## InMnCa2O5 (P2_1)
r2SCAN+U shifted to the HSE06 gap results
onset of direct absorption at 1 per μm: 3.23 eV
theoretical onset above band gap: 0.07 eV
onset of direct absorption at 10 per μm: 3.41 eV
direct absorption at 589 nm: 0.00 per μm
efficiency of an ideal solar cell 0.5 μm thick by direct absorption: 2.7 %

## LiTlSnF4 (P21/m)
r2SCAN shifted to the HSE06 gap results
onset of direct absorption at 1 per μm: 3.85 eV
theoretical onset above band gap: 0.11 eV
onset of direct absorption at 10 per μm: 3.88 eV
direct absorption at 589 nm: 0.00 per μm
efficiency of an ideal solar cell 0.5 μm thick by direct absorption: 0.2 %

## RbCdScCl6 (P-31c)
r2SCAN+rVV10 shifted to the HSE06 gap results
onset of direct absorption at 1 per μm: 5.28 eV
theoretical onset above band gap: 0.00 eV
onset of direct absorption at 10 per μm: 5.65 eV
direct absorption at 589 nm: 0.00 per μm
efficiency of an ideal solar cell 0.5 μm thick by direct absorption: 0.0 %

## strontium hexagallate magnetoplumbite
r2SCAN shifted to the HSE06 gap results
onset of direct absorption at 1 per μm: 4.52 eV
theoretical onset above band gap: 0.53 eV
onset of direct absorption at 10 per μm: 5.55 eV
direct absorption at 589 nm: 0.00 per μm
efficiency of an ideal solar cell 0.5 μm thick by direct absorption: 0.0 %

## Er2NdNa3Se6 (C2/m)
r2SCAN+rVV10 shifted to the HSE06 gap results
remark: 4f levels left out
onset of direct absorption at 1 per μm: 3.49 eV
theoretical onset above band gap: 0.89 eV
onset of direct absorption at 10 per μm: 3.61 eV
direct absorption at 589 nm: 0.00 per μm
efficiency of an ideal solar cell 0.5 μm thick by direct absorption: 1.2 %

## ordered Rb0.5K0.5RhO2 (P-6m2)
r2SCAN shifted to the HSE06 gap results
onset of direct absorption at 1 per μm: 3.57 eV
theoretical onset above band gap: 0.38 eV
onset of direct absorption at 10 per μm: 3.68 eV
direct absorption at 589 nm: 0.00 per μm
efficiency of an ideal solar cell 0.5 μm thick by direct absorption: 0.9 %

## Sc6TeO12 (R-3)
r2SCAN shifted to the HSE06 gap results
onset of direct absorption at 1 per μm: 5.42 eV
theoretical onset above band gap: 0.01 eV
onset of direct absorption at 10 per μm: 6.28 eV
direct absorption at 589 nm: 0.00 per μm
efficiency of an ideal solar cell 0.5 μm thick by direct absorption: 0.0 %

## K3SbSeS3 (R3c)
r2SCAN+rVV10 shifted to the HSE06 gap results
onset of direct absorption at 1 per μm: 3.37 eV
theoretical onset above band gap: 0.24 eV
onset of direct absorption at 10 per μm: 3.62 eV
direct absorption at 589 nm: 0.00 per μm
efficiency of an ideal solar cell 0.5 μm thick by direct absorption: 1.8 %

## HfRbCsF6 (P-31c)
r2SCAN shifted to the HSE06 gap results
onset of direct absorption at 1 per μm: 9.00 eV
theoretical onset above band gap: 0.26 eV
onset of direct absorption at 10 per μm: 10.02 eV
direct absorption at 589 nm: 0.00 per μm
efficiency of an ideal solar cell 0.5 μm thick by direct absorption: 0.0 %

## Na4PdP2O8 (C2/m)
r2SCAN shifted to the HSE06 gap results
onset of direct absorption at 1 per μm: 4.20 eV
theoretical onset above band gap: 0.05 eV
onset of direct absorption at 10 per μm: 5.44 eV
direct absorption at 589 nm: 0.00 per μm
efficiency of an ideal solar cell 0.5 μm thick by direct absorption: 0.0 %

## CuMg(SO4)2 (P21/c)
r2SCAN shifted to the HSE06 gap results
onset of direct absorption at 1 per μm: 4.08 eV
theoretical onset above band gap: 0.05 eV
onset of direct absorption at 10 per μm: 4.21 eV
direct absorption at 589 nm: 0.00 per μm
efficiency of an ideal solar cell 0.5 μm thick by direct absorption: 0.0 %

## WCa2SrO6 (R3)
r2SCAN shifted to the HSE06 gap results
onset of direct absorption at 1 per μm: 5.14 eV
theoretical onset above band gap: 0.05 eV
onset of direct absorption at 10 per μm: 5.17 eV
direct absorption at 589 nm: 0.00 per μm
efficiency of an ideal solar cell 0.5 μm thick by direct absorption: 0.0 %

## Mo4Na2O13 (P-1)
r2SCAN shifted to the HSE06 gap results
onset of direct absorption at 1 per μm: 4.09 eV
theoretical onset above band gap: 0.73 eV
onset of direct absorption at 10 per μm: 4.27 eV
direct absorption at 589 nm: 0.00 per μm
efficiency of an ideal solar cell 0.5 μm thick by direct absorption: 0.1 %

## PuZnNaO5 (C2/c)
r2SCAN shifted to the HSE06 gap results
onset of direct absorption at 1 per μm: 3.04 eV
theoretical onset above band gap: 0.25 eV
onset of direct absorption at 10 per μm: 3.18 eV
direct absorption at 589 nm: 0.00 per μm
efficiency of an ideal solar cell 0.5 μm thick by direct absorption: 4.2 %

## cobalt diperchlorate (Co(ClO4)2) (R-3)
r2SCAN+rVV10 shifted to the HSE06 gap results
onset of direct absorption at 1 per μm: 5.03 eV
theoretical onset above band gap: 0.13 eV
onset of direct absorption at 10 per μm: 6.69 eV
direct absorption at 589 nm: 0.00 per μm
efficiency of an ideal solar cell 0.5 μm thick by direct absorption: 0.0 %

## Zn2YNaF8 (I422)
r2SCAN shifted to the HSE06 gap results
onset of direct absorption at 1 per μm: 8.39 eV
theoretical onset above band gap: 1.27 eV
onset of direct absorption at 10 per μm: 8.79 eV
direct absorption at 589 nm: 0.00 per μm
efficiency of an ideal solar cell 0.5 μm thick by direct absorption: 0.0 %